First-principles data

CH3CHI adsorbed on Ir(111) precovered with 1.9 (MeCp) per nm², 1.61 nm² cell by optB88-vdW//rev-vdW-DF2 (remark: the same calculation in rev-vdW-DF2 missed its lab check on clean surfaces) → reaction energy to form it from the gases CH4, HI and H2 0.48 eV
adsorbate-free hexagonal-phase La2O3(0001), ordered monolayer of the thiol C18H38S (R-SH → RS* + H*, R = octadecyl, H* on a surface anion), 4.99 × 10¹⁴ molecules/cm², 2 per cell by optB88-vdW on rev-vdW-DF2 geometries (remark: not checked against measurements; includes a rearrangement of the surface) → energy of reaction per attached molecule starting from the unfunctionalised substrate and the gas (negative if downhill) -2.58 eV
MFM capacitor at 0 V (ferroelectric: Pca21 Hf0.5Zr0.5O2 (001), both electrodes: Si-terminated CoSi2 (001)), 8 cation planes thick, ordered alloy, fluorite-type CoSi2 strained to fit the film, abrupt single-domain model, polarization counted from cubic fluorite, with 1 O removed for each outermost cation at its top interface by r2SCAN+rVV10 (remark: not checked against measurements; the electrode is strained by up to 5.1%; electrons in the film probably pin an interface's barrier) → change in mean electron barrier of both interfaces on polarization reversal (Pup − P_down) -0.70 eV
alpha-Al2O3 (space group R-3c), F on O's site next to F on O's site, charge +1, spin 1/2, about C2 symmetry, nucleus: Al with 4 O at 1.80 to 1.99 Å, with the most spin, mean of 2 alike by r2SCAN on HSE06 geometries (remark: this charge is never the stable one) → e²qQ/h of ²⁷Al -2.09 MHz, spin-up minus spin-down electron count in the atom's Voronoi cell 0.229 electrons
hexagonal GaN, arsenic-scandium pair (AsN–ScGa), charge +2, spin 1, about Cs symmetry, nucleus: Ga with 3 N at 1.89 to 1.91 Å and 1 As at 2.41 Å, 2.41 Å from the atom with the most spin, mean of 2 alike by DD-PBE0 on HSE06 geometries → e²qQ/h for ⁶⁹Ga 52.0 MHz, spin-up minus spin-down electron count in the atom's Voronoi cell 0.065 electrons
reaction Ru(C6H6)(chd)* + O* → Ru(cyclo[CH2CHCHCHCHCH])(C6H6)* + OH* on Ru(10-15) precovered with 5.9 O per nm², 1.69 nm² cell, chd: 1,3-cyclohexadiene by harmonic transition-state theory on optB88-vdW//rev-vdW-DF2 (remark: the same calculation in rev-vdW-DF2 missed its lab check on clean surfaces' barriers; the layer rearranges into a higher form than its reference, and a lower one may exist; an adsorbate's ring lies on the surface, and has nearly left its metal; the barrier may be far too high, as the path may not begin at the reactant's lowest pose; the search may have missed a lower arrangement of the layer; may be too fast, as any rise to the separated fragments isn't counted) → log10 of the forward rate coefficient in s⁻¹ per surface site at 200 °C, for unit coverages of the reactants -3.9, log10 of the forward rate coefficient in s⁻¹ per surface site at 300 °C, for unit coverages of the reactants -0.9, log10 of the forward rate coefficient in s⁻¹ per surface site at 400 °C, for unit coverages of the reactants 1.2
2H-WSe2 (space group P63/mmc), tungsten monovacancy (VW), total spin moment of 3 μB in the -1 charge state and 2 μB in the -2 charge state by DFT (r2SCAN) (remark: the spin is unsure; an unsure charge correction) → offset ΔQ of the potential energy curve minima for charge states -1 and -2 3.46 amu^½ Å, maximum atomic displacement between charge states -1 and -2 0.16 angstrom
aqueous reaction Si(NHSiH3)F2-NHSiH3 + H2PO4⁻ (Si–N scission, SiN_x cluster model), 3 added explicit waters, c(etchant) = 1 mol/L, along the associative path by LC-ωPBE-D3(BJ)/SMD//B3LYP-D4 (remark: this method missed its lab check) → Gibbs free energy of association of the separated reactants into the reactant complex at 25 °C 17.4 kJ/mol, activation free energy from the separated reactants to the first transition state (Si–O bond formation) at 25 °C 38.5 kJ/mol, Gibbs free energy at 25 °C of adduct intermediate Int1 referenced to the infinitely separated reactants 1.5 kJ/mol, Gibbs energy ΔG at 25 °C of transition state 2 (2 hydrogen transfers) referenced to infinitely separated reactants 20.8 kJ/mol, second-intermediate free energy referenced to the free reactants (adduct, 25 °C) -9.7 kJ/mol, free energy of the third transition state (Si-N bond breaking) with respect to the isolated reactants at 25 °C 4.4 kJ/mol
dissociation of adsorbed NH3 into adsorbed NH2 and H on Mo(321) with 1.2 preadsorbed ethylbenzene molecules per nm², 1.67 nm² cell, PhEt: ethylbenzene by harmonic transition-state theory on rev-vdW-DF2 (remark: this method missed its lab check on clean surfaces' barriers) → base-10 logarithm of the forward reaction rate constant in s⁻¹ at 200 °C 7.6, base-10 logarithm of the forward reaction rate constant in s⁻¹ at 300 °C 8.3, base-10 logarithm of the forward reaction rate constant in s⁻¹ at 400 °C 8.8, log10(k_rev/s⁻¹) at 300 °C, per site at unit coverages -4.5
wurtzite AlN, titanium-zinc pair (TiAl–ZnAl), charge -1, spin 1/2, about Cs symmetry, nucleus: Al with 4 N at 1.87 to 1.91 Å, 3.19 Å from the atom with the most spin, mean of 2 alike by r2SCAN on HSE06 geometries → e²qQ/h of ²⁷Al -2.76 MHz, spin-up minus spin-down electron count in the atom's Voronoi cell 0.008 electrons
amorphous SiO2 with 4.1 OH per nm², reaction O-H* + O-As(NMe2)2* → (O)2As(NMe2)* + HNMe2 (later ligand exchange; following O-H* + As(NMe2)3 → O-As(NMe2)2* + HNMe2; the grafted As is bonded to one O of the surface), 1.45 nm² cell by HSE06-D3(BJ)//r2SCAN+rVV10 (remark: one patch of a glass that a learned potential made) → calculated electronic gap of the thin slab model with its surface states prior to the reaction step 5.34 eV, highest occupied level of the slab relative to the vacuum level before the reaction -6.55 eV, E_LUMO of the slab vs. vacuum (before the step) -1.21 eV, calculated E_LUMO − E_HOMO of the thin slab after the step (surface states counted, any volatile product removed) 5.20 eV, E_HOMO − E_vac of the slab after the reaction step with any gaseous product removed -6.69 eV, lowest unoccupied orbital energy of the slab on the vacuum scale after the step, once any gaseous product has left -1.50 eV
orthorhombic (Pca2_1) Hf0.5Zr0.5O2(111) ferroelectric capacitor with Ru(0001) electrodes at zero bias, 6 cation planes thick, ordered alloy, hcp Ru strained to fit the film, abrupt single-domain model, polarization counted from cubic fluorite, with Mg in place of all the outermost cations and 1 O removed for each outermost cation at its top interface, polarized toward the top interface by r2SCAN+rVV10 (remark: not checked against measurements) → polarisation along the film normal at mid-thickness as a proportion of its bulk value 108 %
amorphous In-Ga oxide (In:Ga = 3:1), In atom (bonded to 4 O at 2.00 to 2.22 Å), defect-free, quenched sample 7 by DFT (r2SCAN) (remark: such values missed their lab check, which had only other elements; a learned potential made the glass) → QCC C_Q for In-115 -417 MHz, electric field gradient asymmetry parameter 0.75
monoclinic HfO2 (space group P21/c), indium-titanium pair (InHf–TiHf), ground-state structure at each charge state q by hybrid DFT (HSE06) (remark: the pair may not be bound; the supercell may bias an open shell's anisotropy; not checked against measurements) → lowest of the three principal elastic dipole components, charge -3, Fermi level pinned to the VBM (positive = lattice dilation) 4.3 eV, elastic dipole tensor, middle principal component, q = -3, EF at VBM, positive if the defect expands the lattice 6.0 eV, largest principal elastic dipole component, q = -3, Fermi level referenced to and set at the VBM (positive sign for lattice dilation) 18.8 eV
cubic Sc2O3 (space group Ia-3), Mg on Sc's site next to interstitial H, charge 0, on the Sc site with 6 O at 2.08 to 2.16 Å, atom: O with 1 H at 1.02 Å, 1 Mg at 2.19 Å, 3 Sc at 2.21 to 2.36 Å and 1 O at 2.55 Å, 1.0 Å from the defect by PBEsol ΔSCF on r2SCAN geometries (remark: such values missed their lab check) → ΔBE(O 1s) vs. defect-free bulk 1.59 eV
β-Si3N4(0001) with NH2 and NH coverages of 6.0 and 6.0 nm⁻², band of the antisymmetric N-H stretch of NH2 bonded to Si (one mode per cell) at the reacting site after the step N-H* + Hf(NEtMe)4 → N-Hf(NEtMe)3* + HNEtMe, 1.5 nm² supercell by DFT (PBEsol) (remark: such values missed their lab check in r2SCAN+rVV10; the product may have lower forms) → harmonic vibrational wavenumber ν̃ 3484 cm^-1
interstitial F at the coincidence interface of C54 TiSi2(001) with N-terminated wurtzite AlN(000-1), 1 solute per 0.79 nm², 4:9 surface-cell coincidence, twist 0.1°, AlN strain 2.5% and 1.9%, axes set so that a < b < c by DFT (r2SCAN) (remark: this method missed its lab check; an idealized interface, with no sites tried inside the AlN; the fracture surfaces are metastable; a lower, rearranged form on a fracture surface isn't counted; the conductor would break within itself first; includes a transfer of charge that parted faces wouldn't have) → Rice-Wang change in cleavage work per impurity atom (negative when embrittling), impurity left on the AlN side of the cleaved interface 1.29 eV, change in ideal work of separation per unit area on solute segregation, solute remaining on the AlN surface 0.26 J/m2
initially bare Cu(100), after adsorbing 7.9 S per nm², removal of one surface atom as Cu(g), 1.01 nm² cell by r2SCAN+rVV10 (remark: not checked against measurements; an upper bound) → removal energy at the easiest site found, with any ligands taken from the surface 5.00 eV
V_O with 2 La on 2 neighbouring Hf sites near the m-HfO2(001)/a-SiO2 interface, z = 0.2 Å into m-HfO2, with z = 0 at interface 1 by hybrid DFT (HSE06) (remark: one site in one model) → net spin moment of the cell at charge -1 1 μB, Hirshfeld spin moment of the Si atom carrying the most spin, charge state -1 0.49 μB
pristine Co(0001), C atom (bonded to H, 2 C and Hf; one of 10 alike) of intact adsorbed HfCp2Cl2, adsorption density 1.19 nm⁻² by r2SCAN ΔSCF on r2SCAN+rVV10 geometries (remark: not checked against measurements) → initial-state part of the C 1s shift (relative to C bonded to H, 2 C and Hf in gaseous HfCp2Cl2, after adding the adsorbate-free surface's work function) 1.52 eV
InGaZnO4 in non-crystalline form, one Ar atom, min.-energy site, 1 cell, d(center–nearest atom) = 1.12 Å in pristine glass, min. contact d(Ar···O) = 2.69 Å by PBE0-D3(BJ) on r2SCAN+rVV10 geometries (remark: not checked against measurements; a learned potential made the glass; bonds of the glass change) → E(host + dissolved gas) − E(host) − E(free gas) 1.41 eV
reaction Ni(CH2CHCH2)(Cp)* → Ni(CH2CHCH)(Cp)* + H* on Ni-terminated δ-Ni2Si(100) (axes b < a < c) precovered with 1.9 CH2CHCH2 per nm², 1.05 nm² surface supercell by RPBE//rev-vdW-DF2 (remark: the layer rearranges into a higher form than its reference, and a lower one may exist; it binds differently on the clean surface) → ΔΔE_TS (covered − clean, each vs. gas phase) 1.95 eV
near-interface Ge dangling bond with three Ge back-bonds at HfO2/Ge(001), 0.7 Å into the Ge from interface 2, the lower (001) face of Ge against HfO2, total charge 0, reaction: Ge-H + H′2 → Ge-H′ + HH′ by hybrid DFT (HSE06) (remark: one path at one site in one model; an end point may not be fully relaxed; more than one step, with one saddle converged; not checked against measurements) → saddle-point energy measured from the neutral passivated site and a gas-phase H2 molecule at infinite separation 1.35 eV
Al2Pt (space group Fm-3m), cadmium substituting for aluminum (CdAl), chemical potentials bounded by the elemental phases or spontaneous vacancy formation, competing compounds not considered by optB86b-vdW on r2SCAN geometries (remark: not checked against measurements) → solution energy of Cd under Pt-rich conditions, relative to bulk Cd -0.05 eV, solution energy of Cd under Al-rich conditions, relative to bulk Cd 1.28 eV